Computed values

[r2SCAN+rVV10] H2Si3CO5 in Fmm2: energy of formation = -2.13 eV/atom
[HSE06] Ra2HfO4 in P21/c, monoclinic: energy of formation = -2.97 eV/atom